DFT results

Sr$_{2}$NiIr$_{3}$Sb$_{4}$ (strontium nickel iridium antimonide) (P$\bar{4}$m2) / DFT-r2SCAN / magnitude of C$_{Q}$(Ni): 1.55 MHz / highest-frequency Ni NQR line: 0.777 MHz
chalcopyrite CuBS$_{2}$ / DFT-r2SCAN / average electron effective mass: 0.45 m0
C$_{2}$H$_{8}$N$_{2}$S$_{2}$Zn$_{2}$ (Pbca) / r²SCAN+rVV10 / magnitude of C$_{Q}$(S): 5.17 MHz / highest-frequency S NQR line: 2.74 MHz
KLiCu$_{2}$Se$_{2}$ (potassium lithium copper selenide) (P$\bar{3}$m1) / DFT-r2SCAN / average K Bader charge: 0.79 e / average Li Bader charge: 0.89 e / average Cu Bader charge: 0.21 e / average Se Bader charge: -1.05 e
La-Pt-In compound La$_{3}$Pt$_{4}$In$_{7}$ (C2/m) / DFT-r2SCAN / resistivity–mean free path product along the worst axis: 38.3 ×10⁻¹⁶ Ω m²
C$_{5}$H$_{3}$NOS (P2$_{1}$/c) / r²SCAN+rVV10 shifted to the HSE06 gap / n(0): 1.86 / high-frequency relative permittivity: 3.46 / index of refraction n for 589 nm light: 1.94 / static electronic birefringence: 0.627 / Δn(589 nm): 0.726 / Abbe no.: 14
LiCm2IrO6 (P21/c) / DFT-r2SCAN / 2p-projected electron count per O site in the occupied bands: 4.9 / normalized first moment of the occupied O 2p projected density of states about E$_{F}$: -3.84 eV
Tl$_{3}$DySc$_{2}$S$_{6}$ (thallium dysprosium scandium sulfide) (C2/m) / r²SCAN shifted to the HSE06 gap (remark: 4f levels left out) / calculated absorption onset energy minus bandgap: 1.24 eV / direct optical absorption onset E$_{onset}$ at 10 μm⁻¹: 3.17 eV / absorption coefficient at 589 nm from direct transitions: 0.00 per μm / photovoltaic efficiency limit of a 0.5 μm film from direct optical transitions: 4.6 %